IrF6 + HCOOH → Ir(HCOO)F5 + HF (gas-phase protonolysis) by ωB97X-D3(BJ) => bond length r(Ir–F) (reactant 1, reacting bond) 1.83 angstrom, first-reactant Mayer bond order for the Ir–F bond that undergoes reaction 0.96, q_Hirshfeld(Ir) in the first reactant 0.87 e, length of the hydrogen–oxygen bond that reacts in the second reactant 0.97 angstrom, Mayer bond order of the reacting H-O bond in the second reactant 0.95
gaseous IrFCl, name: chlorofluoroiridium by ωB97X-D3(BJ) => Ir–F interatomic distance 1.876 angstrom, Ir–Cl interatomic distance 2.169 angstrom, Cl-Ir-F bond angle 180 deg
entrance-channel complex of the gas-phase IrF6 + Si2H6 → IrHF5 + SiH3SiH2F exchange reaction, S = 3/2 by ωB97X-D3(BJ) => Ir–F separation for the bond that undergoes scission in the reaction 1.98 angstrom, Ir-F Mayer bond order (bond broken by the reaction) 0.49, Si–H separation for the bond that undergoes scission in the reaction 1.48 angstrom, Si-H Mayer bond order (bond broken by the reaction) 0.96, r_Ir–H (bond formed during the reaction) 3.38 angstrom, Mayer bond order for the iridium–hydrogen bond established in the course of the reaction 0.00
gas-phase abstraction reaction of IrF6 with CH3 to give IrF5 and CH3F by ωB97X-D3(BJ) => bond length r(Ir–F) (reactant 1, reacting bond) 1.83 angstrom, first-reactant Mayer bond order for the Ir–F bond that undergoes reaction 0.96, q_Hirshfeld(Ir) in the first reactant 0.87 e
entrance-channel complex of the gas-phase IrF6 + BH3 → IrHF5 + BH2F exchange reaction, S = 3/2 by ωB97X-D3(BJ) => Ir–F separation for the bond that undergoes scission in the reaction 2.12 angstrom, Ir-F Mayer bond order (bond broken by the reaction) 0.27, B–H separation for the bond that undergoes scission in the reaction 1.28 angstrom, B-H Mayer bond order (bond broken by the reaction) 0.68, r_Ir–H (bond formed during the reaction) 3.20 angstrom, Mayer bond order for the iridium–hydrogen bond established in the course of the reaction 0.00
gaseous IrF3Cl⁺, singlet, cation of: chlorotrifluoroiridium by ωB97X-D3(BJ) (remark: a ground state's spin is unsure) => distance between the central Ir atom and a coordinating F atom 1.792 angstrom, Ir–Cl interatomic distance 2.167 angstrom, Cl-Ir-F bond angle 100 deg, θ_F-Ir-F 117 deg
entrance-channel complex of the gas-phase IrF6 + AlH(CH3)2 → IrHF5 + Al(CH3)2F exchange reaction, S = 3/2 by ωB97X-D3(BJ) => Ir–F separation for the bond that undergoes scission in the reaction 2.01 angstrom, Ir-F Mayer bond order (bond broken by the reaction) 0.44, Al–H separation for the bond that undergoes scission in the reaction 1.58 angstrom, Al-H Mayer bond order (bond broken by the reaction) 0.95, r_Ir–H (bond formed during the reaction) 3.89 angstrom, Mayer bond order for the iridium–hydrogen bond established in the course of the reaction 0.00
gaseous IrF2Cl2⁻, triplet, anion of: dichlorodifluoroiridium by ωB97X-D3(BJ) => distance between the central Ir atom and a coordinating F atom 1.863 angstrom, distance between the central Ir atom and a coordinating Cl atom 2.309 angstrom, θ_Cl-Ir-Cl 180 deg, Cl-Ir-F bond angle 90 deg, θ_F-Ir-F 180 deg
transition state for the protolysis reaction IrF6 + CH3CH(CH3)OH → Ir(CH3CH(CH3)O)F5 + HF in the gas phase, quartet path by ωB97X-D3(BJ) => interatomic distance R(Ir-F) of the cleaving bond 2.47 angstrom, Mayer bond order for the Ir-F bond being cleaved 0.19, interatomic distance R(H-O) of the cleaving bond 1.76 angstrom, Mayer bond order for the H-O bond being cleaved 0.05, length of the forming Ir–O bond 2.62 angstrom, Mayer bond index for the forming Ir-O bond 0.13
product complex for the gas-phase ligand-exchange reaction IrF6 + Zn(C2H5)2 → Ir(C2H5)F5 + Zn(C2H5)F, S = 3/2 by ωB97X-D3(BJ) => Ir–F separation for the bond that undergoes scission in the reaction 4.79 angstrom, Ir-F Mayer bond order (bond broken by the reaction) 0.00, Zn–C separation for the bond that undergoes scission in the reaction 4.84 angstrom, Zn-C Mayer bond order (bond broken by the reaction) 0.00, r_Ir–C (bond formed during the reaction) 2.04 angstrom, Mayer bond order for the iridium–carbon bond established in the course of the reaction 0.96
gaseous IrF(CO), name: carbonylfluoroiridium by ωB97X-D3(BJ) => Ir–F interatomic distance 1.938 angstrom, Ir–C interatomic distance 1.855 angstrom, C-Ir-F bond angle 180 deg
product complex of the gas-phase protolysis IrF6 + (CH3)3CNH2 → Ir((CH3)3CNH)F5 + HF, S = 3/2 by ωB97X-D3(BJ) => Ir–F separation for the bond that undergoes scission in the reaction 3.57 angstrom, Ir-F Mayer bond order (bond broken by the reaction) 0.00, H–N separation for the bond that undergoes scission in the reaction 2.74 angstrom, H-N Mayer bond order (bond broken by the reaction) 0.00, r_Ir–N (bond formed during the reaction) 2.00 angstrom, Mayer bond order for the iridium–nitrogen bond established in the course of the reaction 0.78